Calculated properties

LAK on r2SCAN geometries run on reduced-density amorphous InGaZnO₄ (ρ = 5.24 g cm⁻³), H atom (neighbours Ga at 1.62 Å (which has 3 O), Zn at 1.81 Å (3 O); nearest O at 2.68 and 2.83 Å) at an O vacancy holding one H (charge 0; as H on metal; the missing O was bonded to 2 Ga and 1 Zn; nearest metals Zn at 1.8 Å, Ga at 2.0 Å, Ga at 2.8 Å, Ga at 3.7 Å and Ga at 4.0 Å) (remark: a learned potential made the glass; this form is never the stable one in HSE06) finished: s-channel spin population in the atom's projector augmented-wave sphere = 0.002 electrons
rev-vdW-DF2//r2SCAN+rVV10 run on acetylacetone (enol) adsorbed on AlN(10-10), with one NH2 on each top Al and one H on each top N, coverage 1.08 per nm², intact (remark: not checked against measurements; at best metastable, as a reacted form is lower in r2SCAN+rVV10) finished: adsorption energy (negative if bound) = -0.45 eV
harmonic transition-state theory on RPBE//rev-vdW-DF2 run on the reaction Pt(CH3)3(Cp)* → Pt(CH2)(CH3)2(Cp)* + H* on Si-terminated PtSi(011) (axes b < a < c) precovered with 15.8 Si per nm², 1.58 nm² cell (remark: the search may have missed a lower arrangement of the layer; may be too fast, as any rise to the separated fragments isn't counted) finished: log10 of the reaction probability per incident gas molecule at 300 °C = -23.7
optB88-vdW on rev-vdW-DF2 geometries run on α-quartz SiO2(10-10) with 7.6 vicinal silanols per nm², ordered monolayer of the silanetriol C10H7F17O3Si (O-H* + R-Si(OH)3 → O-Si(OH)2R* + H2O, R = 1H,1H,2H,2H-perfluorodecyl) (remark: not checked against measurements; the silanes aren't cross-linked; a small difference, which magnifies errors) finished: incremental reaction energy per added molecule (2.55 → 3.82 nm⁻², negative if exothermic) = -2.0 eV
harmonic transition-state theory on r2SCAN+rVV10//rev-vdW-DF2 run on conversion of adsorbed NH₃ to adsorbed NH₂ plus adsorbed hydrogen on Ru(101̄5) covered beforehand by 1.2 DMPD per nm², 1.69 nm² cell, dmpd: 2,4-dimethylpentadienyl (remark: the same calculation in rev-vdW-DF2 missed its lab check on clean surfaces' barriers) finished: log10 kf(200 °C) in s⁻¹ = 4.6, log10 kf(300 °C) in s⁻¹ = 6.0, log10 kf(400 °C) in s⁻¹ = 6.9, log₁₀(k_−1/s⁻¹), reverse step, per site with θ = 1 for each reacting adsorbate, T = 300 °C = 0.6
ωB97X-D3(BJ) run on homogeneous gas-phase protolytic reaction between Nb(OH)Cl₄ and H₂O producing Nb(OH)₂Cl₃ and HCl finished: ΔSr(T = 298 K, P = 1 bar) = -14.3 J/(mol K), ΔZPE_rxn = -4.4 kJ/mol
r2SCAN+rVV10//rev-vdW-DF2 run on CH₂CCHNCH* → CH₂CCHN* + CH* on the Al/Cu-terminated θ-CuAl₂(101) surface (remark: the same calculation in rev-vdW-DF2 missed its lab check; the surface itself rearranges) finished: transition-state energy relative to the adsorbed reactant = 1.28 eV
r2SCAN+rVV10 run on β-Si₃N₄(0001) terminated with 6.0 NH₂ and 6.0 NH groups per nm², reaction N-H* + N-Ta(NMe2)4* → (N)2Ta(NMe2)3* + HNMe2 (later ligand exchange; following N-H* + Ta(NMe2)5 → N-Ta(NMe2)4* + HNMe2; the grafted Ta is bonded to one NH of the surface), simulation cell of area 1.50 nm² (remark: charges from the smooth valence density) finished: Bader partial charge q of the H reaction center in the transition state = 0.47 e, Bader partial charge q of the Ta reaction center in the transition state = 2.58 e
r2SCAN run on polar orthorhombic (Pca21) Hf0.5Zr0.5O2 with La on 6.25% of the cation sites, Gd on 6.25% of the cation sites and compensating vacancies on 3.12% of the O sites, stress-free, one quasi-random Hf14Zr14La2Gd2O62 cell (remark: not checked against measurements) finished: BH = 194 GPa, polycrystalline shear modulus in the Hill approximation = 86 GPa
G0W0@ωB97X-D3(BJ)//ωB97X-D3(BJ) run on gaseous MnCpF, name: (cyclopentadienyl)fluoromanganese (remark: not checked against measurements) finished: negative of the energy of occupied level 7 relative to vacuum, counted from the highest, degenerate levels grouped = 13.4 eV, negative of the energy of occupied level 8 relative to vacuum, counted from the highest, degenerate levels grouped = 13.6 eV, negative of the energy of occupied level 9 relative to vacuum, counted from the highest, degenerate levels grouped = 13.7 eV, negative of the energy of occupied level 10 relative to vacuum, counted from the highest, degenerate levels grouped = 14.0 eV, negative of the energy of occupied level 11 relative to vacuum, counted from the highest, degenerate levels grouped = 14.2 eV, negative of the energy of occupied level 12 relative to vacuum, counted from the highest, degenerate levels grouped = 14.4 eV
r2SCAN on r2SCAN+rVV10 geometries run on Cl/Si₀.₅Ge₀.₅(100)-(2×1) with two Cl per dimer, one on each atom, intact adsorbed O2, coverage 0.82 × 10¹⁴ cm⁻² (remark: one random arrangement of the alloy; at best metastable, as a reacted form is lower; a bond of the surface opens) finished: change in vacuum level on adsorption (after minus before) = -0.15 eV
PBEsol on HSE06 geometries run on monoclinic hafnium dioxide, defect pair of Nb at the Hf position and Al at the Hf position (NbHf–AlHf), charge +1, spin 1/2, about C1 symmetry, nucleus: Nb with 7 O at 1.94 to 2.27 Å, part of the defect, 4.04 Å from the atom with the most spin (remark: a lower, rearranged state exists) finished: Voronoi spin population of the atom = -0.001 electrons
HSE06 on r2SCAN geometries run on In-Ga-O in the amorphous phase (In:Ga at. ratio 1:5), O atom (bonded to 1 In and 2 Ga; 3.69 Å from the defect) at an O vacancy holding one H (charge -1; as H on metal; the missing O was bonded to 1 In and 2 Ga; nearest metals Ga at 1.8 Å, In at 2.1 Å, Ga at 2.1 Å, Ga at 3.4 Å and Ga at 3.6 Å) (remark: such values missed their lab check; a learned potential made the glass; metals trap two of the electrons, and in HSE06 such forms are almost never as stable as charge +1) finished: electric quadrupole coupling constant C_Q of the O-17 nucleus = 4.98 MHz
r2SCAN run on Ga-Zn-O in the amorphous phase (Ga:Zn at. ratio 1:2), Ga atom (bonded to 4 O at 1.83 to 1.92 Å), defect-free quenched configuration #7 (remark: such values missed their lab check; a learned potential made the glass) finished: C_Q (e²qQ/h) of ⁷¹Ga = 16.1 MHz, quadrupole asymmetry parameter η = 0.54
HSE06+D3(BJ)//r2SCAN+rVV10 run on isolated Ga adatom on the bare GaAs(110) surface (remark: the same calculation in r2SCAN+rVV10 missed its lab check on metal adatoms; D3's coefficients switch near this geometry) finished: Eb of the adatom relative to the free atom (negative = bound) = -2.089 eV
HSE06 run on Si on Zn's site with added H near the interface of amorphous Al2O3 on ZnO(11-20), d_int = 2.4 Å (in ZnO, from interface #1) (remark: one site in one model; not checked against measurements) finished: H passivation (binding) energy vs. interstitial H at 5.5 Å depth in ZnO, EF − E_VBM = 0 in ZnO, positive if bound = 0.05 eV, ΔEb (positive if bound) with respect to H_i 5.5 Å deep in the ZnO, EF at midgap(ZnO) = 0.05 eV, binding energy of H (positive for bound) referenced to the H interstitial 5.5 Å deep in ZnO, EF at the conduction-band minimum of ZnO = 0.05 eV
CCSD(T)//ωB97X-D3(BJ) run on gaseous GeCl4(NH3), name: amminetetrachlorogermanium (remark: not checked against measurements) finished: VIE = 10.88 eV, vertical electron affinity (VEA) = 0.60 eV, EA (adiabatic, anion made up of loosely associated fragments) = 1.87 eV, VDE (anion optimizes to a loose complex of fragments) = 3.59 eV
r2SCAN+rVV10 run on SiH₃(NiPr₂)(ads) on clean Cu(100), molecularly adsorbed at 0.99 per nm² (remark: at best metastable, as a reacted form is lower in r2SCAN+rVV10) finished: distortion energy of the surface on adsorption = 0.16 eV, ΔE_def of the adsorbate = 2.40 eV, interaction energy (E_int) of the distorted fragments, adsorbate and surface = -3.90 eV, ΔEc,nl on adsorption (nonlocal dispersion term) = -0.75 eV
harmonic transition-state theory on RPBE//rev-vdW-DF2 run on Nb(CH₃)₃Cl₂* dissociation into Nb(CH₂)(CH₃)₂Cl₂* and H* on Si-terminated NbSi₂(101̄2) with 5.2 preadsorbed I atoms per nm², A = 1.53 nm² (remark: may be too fast, as any rise to the separated fragments isn't counted) finished: log10 of the reactive sticking probability at 300 °C, assuming no blocking by the layer = -23.5
RPBE//rev-vdW-DF2 run on Mo(cyclo[CCHCHCHCHCH])* → Mo* + cyclo[CCHCHCHCHCH]* on Si-terminated Mo₅Si₃(110) (remark: this method puts whole depositions too far uphill) finished: energy of reaction with all species adsorbed separately = 1.08 eV
r2SCAN+rVV10 run on ZrO₂(1̄11) (monoclinic, clean surface), C atom (bonded to 3 H and In, and to Zr of the surface) of intact adsorbed InMe3, coverage 0.75 × 10¹⁴ cm⁻² finished: distance from C to its nearest bonded H neighbour = 1.09 angstrom, longest C–H bond length = 1.10 angstrom, carbon–indium bond length = 2.27 angstrom, adsorbate–substrate bond distance d(C–Zr) = 2.76 angstrom, height relative to the topmost heavy atom of the surface before adsorption = 1.8 angstrom
RPBE on rescaled r2SCAN geometries run on tungsten semicarbide (W₂C) (space group P3̄1m), bound N–vacancy pair, with the vacancy on the C site,, most favorable of the nonequivalent C sites, N in 6-fold W coordination, counting the cost of creating the vacancy, chemical potentials of N from gaseous N₂ and of C from its elemental phase (remark: not checked against measurements) finished: solution energy without ZPE correction = 0.41 eV, solution energy with zero-point vibrational energy (ZPVE) evaluated at the r2SCAN level = 0.43 eV
ωB97X-D3(BJ) run on post-reaction complex of the gas-phase protolysis Ti(CH₃CH(CH₃)O)4 + HI → Ti(CH₃CH(CH₃)O)3I + CH₃CH(CH₃)OH, S = 0 finished: S_rel (298 K, 1 bar, separated reactants as zero) = -155.9 J/(mol K), Hirshfeld partial charge summed over the first reactant's atoms = 0.10 e
HSE06 run on a Si vacancy near the interface of HfO2/SiO2 on Si(110), 0.8 Å into the Si from interface 1, the upper (110) face of Si against SiO2, at a site bonded to 1 O + 3 Si (remark: one site in one model) finished: total spin magnetic moment (q = +1) = 1 μ_B, shortest distance between neighbouring atoms across the vacancy, O-Si, charge state +1 = 1.64 angstrom, largest local magnetic moment by Hirshfeld analysis, on Si, charge state +1 = 0.52 μ_B